Calculated properties

Within r²SCAN+rVV10 + transition-state theory with a kT/h prefactor, a near-interface Ga dangling bond with three N back-bonds at HfO2/GaN(0001) (0.7 Å into the GaN from interface 1, the Ga face, (0001), of GaN against HfO2, total charge 0, reaction: Ga-H + HF → Ga-F + H2) (remark: one path at one site in one model; not checked against measurements) is found to have a base-10 logarithm of the zero-point-corrected forward rate in s⁻¹ at 125 °C of 3.9, a base-10 logarithm of the zero-point-corrected forward rate in s⁻¹ at 400 °C of 7.8, a log10 of the ZPE-corrected reverse rate constant in s⁻¹ at 125 °C of -2.5 and a log10 of the ZPE-corrected reverse rate constant in s⁻¹ at 400 °C of 4.0. Within RPBE//r²SCAN+rVV10, the ligand transfer F* + Ga(NMe2)3 → NMe2* + GaF(NMe2)2, which hands NMe2 to the added Al atom (originally bonded to 5 F) on α-AlF3(01-12) with one added AlF3 unit (1.92 nm² cell) (remark: r2SCAN+rVV10 missed its lab check on barriers; a higher saddle may lie on the way; the saddle may be that of another motion) is found to have a forward activation barrier starting from the adsorbed reactant of 1.09 eV, a transition state energy with respect to the separated reactants of 0.90 eV and an ETS − E_products(ads) of 1.53 eV. Within r2SCAN, an O atom (bonded to 1 In and 4 Zn; to 1 In and 3 Zn without the defect; 2.95 Å from the defect) at interstitial H (charge +1; as a hydroxyl; nearest metals Zn at 2.4 Å, In at 2.5 Å, Zn at 2.5 Å, In at 2.6 Å and Zn at 2.7 Å) in amorphous In-Ga-Zn oxide (In:Ga:Zn = 1:1:4) (remark: such values missed their lab check; a learned potential made the glass; includes a lasting rearrangement of the glass) is found to have a ¹⁷O C_Q of 2.36 MHz and a quadrupolar asymmetry of 0.29. Within r2SCAN, an In atom (bonded to 6 O; 3.06 Å from the defect) at interstitial H (charge +1; as a hydroxyl; nearest metals Ga at 2.4 Å, Zn at 2.5 Å, In at 2.6 Å, In at 3.1 Å and Zn at 3.1 Å) in amorphous InGaZnO4 (cooled at 3 K/ps) (remark: not checked against measurements; a learned potential made the glass; without the cell's charged background, about 0.2 eV higher per unit of positive charge; with the core hole its sign may differ) is found to have an In 1s binding energy shift in the initial-state approximation, relative to the In mean in the pristine film of -0.08 eV and an initial-state In 1s core-level binding energy shift relative to the same atom in the defect-free structure of 0.20 eV. Within r2SCAN, a Ga atom (bonded to 4 O; 3.73 Å from the defect) at interstitial H (charge +1; as a hydroxyl; nearest metals Zn at 2.4 Å, In at 2.6 Å, In at 2.7 Å, In at 2.8 Å and In at 3.4 Å) in amorphous In-Ga-Zn-O (In:Ga:Zn = 3:1:1) (remark: not checked against measurements; a learned potential made the glass; without the cell's charged background, about 0.2 eV higher per unit of positive charge; with the core hole its sign may differ) is found to have a Ga 1s binding energy shift in the initial-state approximation, relative to the Ga mean in the pristine film of -0.08 eV and an initial-state Ga 1s core-level binding energy shift relative to the same atom in the defect-free structure of 0.01 eV. A substitutional Si impurity at the Ga site adjacent to a Ga vacancy (SiGa–VGa) in zinc-blende GaAs (minimum-energy configuration at every charge state) was studied in HSE06, where its (2-/-) CTL above the VBM equals 0.52 eV, its pressure dependence of the (-1/-2) level above EV, d(ET − EV)/dP equals -8 meV/GPa and its pressure coefficient of the energy separation from the (-1/-2) level up to the CBM equals 125 meV/GPa. an O vacancy close to the SiO2/Si0.25Ge0.75(001) interface, with unstrained Si0.25Ge0.75 (distance to interface 1 = 4.0 Å, in a-SiO2, Si coordination number 2) was studied in TASK (remark: one site in one model; one charge is only metastable; not converged with the cell's size; the same calculation in HSE06 missed its lab check), where its E(+2/+1) − EV, with EV of Si0.25Ge0.75 equals -1.16 eV and its E(+2/0) − EV, with EV of Si0.25Ge0.75 equals -2.21 eV. hydrogen at an interstitial site near the interface of nitrided SiO2 with the polar basal faces of 4H-SiC (4.7 Å into the 4H-SiC from interface 2, the C face, (000-1), of 4H-SiC against nitrided SiO2, bonded to 1 C at charge +1, bonded to 4 Si at charge -1, Fermi level at the VBM of 4H-SiC, against H2 molecules) was studied in r2SCAN (remark: one site in one model; its depth differs with its charge; not checked against measurements), where its E^f (q = -1) equals 3.86 eV. Within HSE06-D3(BJ)//r²SCAN+rVV10, the etch step (*Si)2(*SiH)GeH → the surface without it + GeH2(g) (GeH2 leaving, with its neighbour's H) on Si0.5Ge0.5(100)-2×1 with one H saturating the dangling bond of each dimer atom (at the Ge that starts bonded to H at 1.54, Si at 2.40, Si at 2.41 and Si at 2.44 Å, whose 2.41 Å bond breaks, whose 2.40 Å bond breaks, whose 2.44 Å bond breaks, 1.22 nm² cell) (remark: its k-points omit Γ, so the gap may be too wide; one random arrangement of the alloy; the saddle covers only part of the step) is found to have a theoretical thin-slab energy gap at the reaction saddle point, taking surface states into account of 2.05 eV. Si on Hf's site next to Ti on Hf's site in HfSiO4 [I41/amd] (charge +1, spin 1/2, about C1 symmetry, nucleus: Ti with 7 O at 1.88 to 2.17 Å, part of the defect, 5.41 Å from the atom with the most spin) was studied in DD-PBE0 on HSE06 geometries (remark: not checked against measurements), where its ⁴⁷Ti quadrupolar coupling constant equals 21.4 MHz. An O atom (bonded to 3 Ga; 3.32 Å from the defect) at an O vacancy (charge 0; the missing O was bonded to 3 Ga; nearest metals Ga at 1.4 Å, Ga at 1.7 Å, Ga at 2.3 Å, Ga at 3.3 Å and Ga at 3.4 Å) in amorphous Ga2O3 was studied in HSE06 on r²SCAN geometries (remark: such values missed their lab check; a learned potential made the glass; includes a lasting rearrangement of the glass), where its ¹⁷O C_Q equals 5.70 MHz. diffusion of the pair of substitutional S and a vacancy on Ni sites along the Σ9 (221)[1-10] symmetric tilt grain boundary in CsCl-type NiAl was studied in PBEsol (remark: not checked against measurements; a path might leave an antisite behind; a lower path may exist), where its [1-10] migration barrier equals 2.12 eV, its [11-4] migration barrier equals 2.66 eV, its lowest-direction migration energy relative to bulk equals -0.58 eV and its migration barrier in the easiest direction minus the bulk's, plus the segregation energy equals -1.99 eV. Interstitial Ge (Ge_i) in sphalerite (ZnS) (in the most stable geometry along its diffusion pathway) was studied in r2SCAN (remark: a rival form or path lies close; not checked against measurements), where its algebraically smallest eigenvalue of Pij, the elastic dipole tensor, in the 0 charge state (positive if the crystal expands) equals 13.4 eV, its middle principal value of the elastic dipole tensor Pij at q = 0 (positive = expands the crystal) equals 13.4 eV and its maximum eigenvalue of the elastic dipole tensor Pij for q = 0 (positive = expansive) equals 20.0 eV. Within RPBE on rescaled r²SCAN geometries, an additional S atom in a-Ta4N5 (one cell, rate-limiting saddle of the minimum-barrier percolation path, N at 1.60 Å, Ta at 2.45, 2.47, 2.66, 2.92 and 3.12 Å, without ZPE correction) (remark: not checked against measurements; a site's energy may be too low, if the glass itself settled; a most stable site has a host atom moved to another place, and a lower one may have been missed; for H in metallic glasses such barriers are mostly above the measured ones; a learned potential made the glass) is found to have a diffusion energy barrier of 4.36 eV. Within PBEsol, the band of the umbrella of CH3 bonded to N (2 modes per cell) at the reacting site before the step (O)2Hf(NEtMe)2* + H2O → (O)2Hf(NEtMe)(OH)* + HNEtMe (earlier: Hf(NEtMe)4 binds at O-H and loses NEtMe as HNEtMe, then the grafted group loses NEtMe as HNEtMe to another O-H) on a-SiO2 (4.1 OH/nm²) (slab model with a cell area of 1.5 nm²) (remark: not checked against measurements; one small patch, and a learned potential made the glass; rough, from few k-points) is found to have a total in-plane IR intensity per cell (both components added) of 8.3 km/mol. gaseous Mg(NHMe)2 (name: bis(methylamido)magnesium) was studied in G0W0@ωB97X-D3(BJ)//ωB97X-D3(BJ) (remark: not checked against measurements), where its IE of occupied level 8, numbered from the top with degenerate levels merged equals 15.4 eV, its IE of occupied level 9, numbered from the top with degenerate levels merged equals 20.8 eV and its IE of occupied level 10, numbered from the top with degenerate levels merged equals 25.9 eV. A hydroxyl's O at interstitial H (charge -1; with two electrons trapped on metals) in amorphous In-Ga-Zn oxide (In:Ga:Zn = 2:3:1) was studied in r2SCAN (remark: such values missed their lab check; a learned potential made the glass; some sites may ionize in a larger cell; some sites aren't minima in HSE06; some sites include a lasting rearrangement of the glass; most sites are probably less stable than at charge +1), where its ¹⁷O C_Q magnitude (mean of the 4 sites with 2 In and 1 Zn neighbors) equals 4.64 MHz, its mean magnitude of the nuclear quadrupole coupling constant C_Q of ¹⁷O over the 3 sites bonded to 3 In equals 5.22 MHz, its ¹⁷O C_Q magnitude (mean of the 7 sites with 1 In and 1 Ga neighbors) equals 6.07 MHz and its ¹⁷O C_Q magnitude (mean of the 3 sites with 1 In and 1 Zn neighbors) equals 5.57 MHz. Within r²SCAN+rVV10, the band of the Ge-B stretch of BH2 bonded to Ge and Si (mixed with the Si-B stretch of BH2 bonded to Ge and Si; one mode per cell) at the reacting site after the step B2H6(g) → BH3* + BH3(g) (at the two atoms of one dimer (bare Si and bare Ge)) on otherwise H-terminated Si(001)-2×1 (slab model with a cell area of 2.4 nm²) (remark: the product may have lower forms) is found to have a mean internuclear distance r of the bonds taking part in the stretch of 2.109 angstrom, a Cartesian harmonic force constant k coupling the two atoms along their bond of 6.7 eV/Å² and a portion of the band attributable to the stated motion of 56 %. Within PBEsol on rescaled r²SCAN geometries, an extra H atom in amorphous Ru80P20 (in one cell, at the most stable site, with nearby atoms Ru 1.87, Ru 1.89, Ru 1.97, Ru 2.04, Ru 2.05 Å away, without zero-point energy) (remark: the same calculation in r2SCAN missed its lab check on diffusion barriers; a learned potential made the glass) is found to have a dissolution energy per atom from gaseous H2 at the most stable site of -0.15 eV. A substitutional I dopant (IC) in diamond (C) was studied in HSE06, where its shortest I–C bond length, q = +2 equals 1.90 angstrom, its displacement of I from the lattice site in charge state +2 equals 0.15 angstrom, its shortest I–C bond length, q = +1 equals 1.91 angstrom and its displacement of I from the lattice site in charge state +1 equals 0.28 angstrom. Within rev-vdW-DF2, CHOH on the (321) surface of molybdenum precovered with 10.8 fluorine atoms per nm² (periodic surface cell of 1.11 square nanometres) is found to have a closest C(ads)–Mo(surf) contact of 2.16 angstrom, a C-H bond length of the adsorbed species of 1.10 angstrom, a C-O bond length of the adsorbed species of 1.42 angstrom and an O-H bond length of the adsorbed species of 0.98 angstrom. the silylation Co(acac)2 + SiH2Cl2 → Co(SiHCl2)(acac) + acacH in the gas phase (Hacac: acetylacetone (enol), acac: acetylacetonate) was studied in transition-state theory with Eckart tunneling on PW6B95-D3(BJ)//ωB97X-D3(BJ) (remark: not checked against measurements), where its log10 of the high-pressure-limit rate constant (cm³ molecule⁻¹ s⁻¹) at 100 °C equals -34.6, its log10 of the high-pressure-limit rate constant (cm³ molecule⁻¹ s⁻¹) at 200 °C equals -30.4, its log10 of the high-pressure-limit rate constant (cm³ molecule⁻¹ s⁻¹) at 300 °C equals -27.6 and its log10 of the high-pressure-limit rate constant (cm³ molecule⁻¹ s⁻¹) at 400 °C equals -25.6. The reaction SiH2Cl2(g) → SiHCl2* + H* (dissociative adsorption; SiHCl2 goes to the B atom and H to the Ge atom) at the two atoms of one dimer (bare Ge and bare B) on bare germanium (001) wafer surface, 2×1 reconstructed (2.56 nm² simulation cell) was studied in r²SCAN+rVV10 (remark: not checked against measurements), where its reaction energy relative to the separated reactants, product at the best site found equals -2.07 eV. Within HISS, interstitial hydrogen near the interface between SiO2 and Si(110) (3.0 Å deep in the amorphous SiO2 measured from interface #2, number of bonds: 1 to O for charge +1 e, 1 to Si for charge -1 e) (remark: one site in one model; shallow levels aren't counted) is found to have an equilibrium charge state for any Fermi level position in the Si gap of 1 e.